PBEsol ΔSCF on r²SCAN+rVV10 geometries run on fluorinated wurtzite ZnO(10-10), with 11.9 F per nm², Cl atom (in BCl2; bonded to B; one of 2 alike) of reacted BCl3 (split into BCl2 (on O) and Cl (on Zn)), coverage 0.75 per nm² (remark: its lab check passed, but had no case like this; the surface is metastable, as it has a lower form; other products may be lower) finished: Cl 2p3/2 binding energy (referenced to the vacuum level of the adsorbate-free surface, calibrated to one measured line) = 206.21 eV
PBEsol ΔSCF on r²SCAN+rVV10 geometries run on OH-terminated amorphous HfO2 (6.7 OH nm⁻²), Cl atom (bonded to W, and to Hf of the surface) of intact adsorbed WCl6, surface coverage 0.84 nm⁻² (remark: its lab check passed, but had no case like this; one small patch, and a learned potential made the glass; at best metastable, as a reacted form is lower; a bond of the surface opens) finished: Cl 2p3/2 binding energy (referenced to the vacuum level of the adsorbate-free surface, calibrated to one measured line) = 202.50 eV
HSE06 ΔSCF on r²SCAN+rVV10 geometries run on amorphous SiO2 slab with 2.1 –OSiMe3/nm² and 2.1 OH/nm² on its surface, Cl atom (bonded to Si of the surface) of reacted BCl3 (split into CH3BCl2 (with CH3 from the slab, with no bond to the surface) and Cl (on Si)), surface coverage 0.69 nm⁻² (remark: its lab check passed, but had no case like this; one small patch, and a learned potential made the glass; the surface is metastable, as it has a lower form; other products may be lower) finished: Cl 2p3/2 binding energy (referenced to the vacuum level of the adsorbate-free surface, calibrated to one measured line) = 204.55 eV
r²SCAN ΔSCF on r²SCAN+rVV10 geometries run on clean NiSi(010) (Pnma setting, b the shortest axis), Cl atom (bonded to Ge, and to Ni of the surface; one of 2 alike) of intact adsorbed GeCl4, surface coverage 0.89 nm⁻² (remark: its lab check passed, but had no case like this; the thin slab distorts; the surface is metastable, as it has a lower form; partly dissociated, with a bond stretched by over 18%; at best metastable, as a reacted form is lower) finished: Cl 2p3/2 core-level binding energy (CLBE, Fermi-level reference, aligned to one measured peak) = 197.90 eV
r²SCAN ΔSCF on r²SCAN+rVV10 geometries run on β-Ga2O3 (010) surface without adsorbates, Cl atom (in Cl3Zr; bonded to Zr, and to Ga of the surface; one of 2 alike) of reacted ZrCl4 (split into Cl3Zr (on Ga and O) and Cl (on Ga)), surface coverage 0.73 nm⁻² (remark: its lab check passed, but had no case like this; the surface is metastable, as it has a lower form; other products may be lower) finished: Cl 2p3/2 binding energy (referenced to the vacuum level of the adsorbate-free surface, calibrated to one measured line) = 204.67 eV
r²SCAN ΔSCF on r²SCAN+rVV10 geometries run on pristine AlN (10-10) facet, Cl atom (bonded to Si; one of 2 alike) of intact adsorbed SiHCl3, surface coverage 1.08 nm⁻² (remark: its lab check passed, but had no case like this; partly dissociated, with a bond stretched by over 18%; at best metastable, as a reacted form is lower) finished: Cl 2p3/2 binding energy (referenced to the vacuum level of the adsorbate-free surface, calibrated to one measured line) = 204.81 eV
r²SCAN ΔSCF on r²SCAN+rVV10 geometries run on Ir(111)-(2×2) with 0.25 ML of O in fcc sites, Cl atom (bonded to Nb, and to Ir of the surface; one of 2 alike) of intact adsorbed NbCl5, surface coverage 0.98 nm⁻² (remark: its lab check passed, but had no case like this; partly dissociated, with a bond stretched by over 18%; at best metastable, as a reacted form is lower; a bond of the surface opens) finished: Cl 2p3/2 core-level binding energy (CLBE, Fermi-level reference, aligned to one measured peak) = 197.74 eV
r²SCAN ΔSCF on r²SCAN+rVV10 geometries run on GaN(10-10), with one NH2 on each top Ga and one H on each top N, Cl atom (bonded to Hf; one of 2 alike) of intact adsorbed HfCl4, coverage 1.01 per nm² (remark: its lab check passed, but had no case like this) finished: Cl 2p3/2 binding energy (referenced to the vacuum level of the adsorbate-free surface, calibrated to one measured line) = 202.50 eV
HSE06 ΔSCF on r²SCAN+rVV10 geometries run on pristine Cu2O (111) facet, Cl atom (in Cl3Si; bonded to Si, and to Cu of the surface) of reacted SiCl4 (split into Cl3Si (on Cu and O) and Cl (on Cu)), surface coverage 0.81 nm⁻² (remark: its lab check passed, but had no case like this; another termination may be more stable; the surface is metastable, as it has a lower form; includes a rearrangement of the slab; other products may be lower; less sure, as electrons probably drifted into a level that the hole pulls down) finished: Cl 2p3/2 binding energy (referenced to the vacuum level of the adsorbate-free surface, calibrated to one measured line) = 205.95 eV
PBEsol ΔSCF on r²SCAN+rVV10 geometries run on Si0.5Ge0.5(100)-(2×1), with one Cl on each dimer atom, surface Cl atom (bonded to Si; 1.2 Å below the adsorbate-free surface's top heavy atom) beside intact adsorbed pyridine, coverage 0.82 per nm² (remark: one random arrangement of the alloy; a bond of the surface opens) finished: Cl 2p3/2 binding energy (referenced to the vacuum level of the adsorbate-free surface, calibrated to one measured line) = 203.54 eV
r²SCAN ΔSCF on r²SCAN+rVV10 geometries run on clean (110) face of TiO2 in the rutile structure, Cl atom (in Cl3Ti; bonded to Ti) of the adsorbed product of the step TiCl4 → TiCl3* + Cl*, surface coverage 0.87 nm⁻² (remark: its lab check passed, but had no case like this; the product may have lower forms) finished: Cl 2p3/2 binding energy (referenced to the vacuum level of the adsorbate-free surface, calibrated to one measured line) = 204.14 eV
RPBE ΔSCF on r²SCAN+rVV10 geometries run on adsorbate-free (111) surface of CoSi2 with Si/Co/Si as its top three atomic layers, Cl atom (bonded to Si and Co of the surface) of reacted MoOCl4 (split into Cl2MoO (on Co and Si), Cl (on Si) and Cl (on Co and Si)), surface coverage 0.91 nm⁻² (remark: its lab check passed, but had no case like this; other products may be lower) finished: Cl 2p3/2 core-level binding energy (CLBE, Fermi-level reference, aligned to one measured peak) = 198.86 eV
PBEsol ΔSCF on r²SCAN+rVV10 geometries run on pristine TiN (100) facet, Cl atom (bonded to Ti of the surface; one of 2 alike) of reacted GaCl3 (split into ClGa (on Ti) and 2 × Cl (on Ti)), surface coverage 0.86 nm⁻² (remark: its lab check passed, but had no case like this; other products may be lower) finished: Cl 2p3/2 core-level binding energy (CLBE, Fermi-level reference, aligned to one measured peak) = 198.42 eV